Computed values

* Pt2Pd3Cu (P4/mmm), (110) surface, 5.8 Å film: r2SCAN+SOC (remark: doubtful: it includes the strain energy of another functional's geometry) surface energy 1.87 J/m²
* TiPSe(100) (Immm, no. 71), t$_{film}$ = 10.0 Å: PBEsol surface energy 1.40 J/m²
* Al$_6$PAs$_5$(100) (C2, no. 5), t$_{film}$ = 12.0 Å: r2SCAN surface energy 0.86 J/m²
* Ta-Nb compound TaNb$_2$ (Cmmm, no. 65), (010) face, t$_{film}$ = 20.8 Å: r2SCAN surface energy 2.45 J/m²
* actinium thallium selenide AcTlSe$_2$ (R$\bar{3}$m, no. 166), (11$\bar{2}$0) face, t$_{film}$ = 9.0 Å: PBEsol surface energy 0.57 J/m²
* Ir2Ni8Zn (C2/m), (001) surface, 10.9 Å film: optB88-vdW (remark: doubtful: it includes the strain energy of another functional's geometry) surface energy 3.07 J/m²
* Li2CaAg2As2 (R-3m), (10-11) surface, 11.2 Å film: r2SCAN+SOC (remark: doubtful: it includes the strain energy of another functional's geometry) surface energy 0.89 J/m²
* CaCo2P2 (P4/nmm), (100) surface, 15.4 Å film: r2SCAN surface energy 1.16 J/m²